First-principles data

[HSE06 on r²SCAN geometries] underdense amorphous InGaZnO4 of density 4.75 g/cm³, O atom (bonded to 1 In and 2 Zn at 1.88 to 2.01 Å), undefected host, quenched structure no. 8 (remark: such values missed their lab check; a learned potential made the glass): ¹⁷O quadrupolar coupling constant C_Q = 5.19 MHz
[ωB97X-D3(BJ)] gaseous GaMe(PH3)⁻, doublet, anion of: methyl(phosphine)gallium (remark: a structure keeps a stray imaginary mode; more diffuse functions might bind the anion more; the ion is at best metastable): R_Ga–C = 2.113 Å, R_Ga–P = 2.577 Å, bond angle ∠(C–Ga–P) = 89 deg
[r²SCAN-D4/SMD//B3LYP-D4 with no outer waters] binding of C2O4²⁻ to [Sc(H2O)7]³⁺ in water to give [Sc(C2O4)(H2O)5]⁺ and 2 H2O, ligand, in any protonation state: oxalate (remark: the same calculation in ωB97M-V/SMD missed its lab check; the method's mean absolute error on like measurements is 8.8 log units): log10 of the association constant at 25 °C = 22.2
[r²SCAN] Si(111):H (1 H per top Si) after H → Cl exchange at 0.9 sites/nm², recoil ejection of SiCl from the surface, entire SiCl fragment knocked perpendicularly away from the surface, initially held by 3 Si–Si bonds with its Si atom 2.09 Å lower than the highest atom, lateral cell area 1.15 nm², 0 K (remark: Bader's method divides the host's own bonds unreliably): Bader charge on the kicked Si atom before the kick = 0.46 e, average net atomic charge (Bader) per Si atom bonded to it before the recoil is applied = 0.04 e
[RPBE ΔSCF on r²SCAN+rVV10 geometries] gaseous niobium pentafluoride (NbF5), F atom (bonded to Nb; F-Nb 1.87 Å; one of 2 alike), free molecule (remark: its lab check passed, but lacked some of these elements): EB(F 1s) (E_vac = 0, calibrated to one experimental line) = 692.22 eV, F 1s core-level shift with respect to H-bound F in gaseous HF = -2.09 eV
[r²SCAN on r²SCAN+rVV10 geometries] clean CoSi2(111) surface with Si–Co–Si trilayer termination, Si atom (in SiH3; bonded to 3 H, and to Co of the surface) of reacted SiH4 (split into SiH3 (on Co) and H (on Co and Si)), adsorbate coverage of 0.91 per nm² (remark: other products may be lower): Bader effective charge of silicon in the ground state = 1.97 e, atoms-in-molecules (AIM) charge on Si with the core vacancy present and its charge counted = 1.07 e, ΔN_Bader of the adsorbate (core-hole state minus ground state, overestimates charge transfer) = 0.91
[r²SCAN+rVV10] hexafluorobutadiene adsorbed on bare Ir(111), coverage 0.98 per nm², intact: net charge of the adsorbed species by Bader partitioning = -0.73 e, work function change upon adsorption = 0.74 eV
[PBEsol] periodic stack of TiO2 and SiO2 (110) layers sharing one rutile lattice, 2 and 2 cation planes in turn, stress-free, space group Pma2, the ideal rutile cell's axes a ≤ b (remark: not checked against measurements; functionals disagree on whether it's polar; undoped rutile TiO2 comes out much too soft): polar displacement parallel to a averaged over titanium sites = 0.000 Å, average Ti polar off-centering along b = 0.000 Å, average polar displacement of Ti along c = 0.035 Å